Calculated properties

B3 BeSe, under biaxial strain of +1.2% in the (111) plane | CAM-B3LYP | theoretical direct gap Eg,dir: 8.233 eV | strain energy per atom: 2.079 meV per atom | mean in-plane stress σ∥ (positive = tensile): 2.294 GPa [expt.: unstrained BeSe (zincblende, F-43m): smallest direct gap = 5.5 eV (direct gap at zone centre)]
SnPt3S4Se2Te2 (space group Cm) | DFT-LDA | theoretical E_gap: 0.0 eV
La₅LiS₈ (space group I4̄) | TASK (remark: doubtful) | hole effective mass mh* harmonically averaged over directions: 1.025 m₀
Pd₃FeZn₂ (space group P4/mmm), same cell size and shape as Pd₃FeCu₂ | HSE06 hybrid DFT | largest single-site spin moment (m_max): 3.577 μB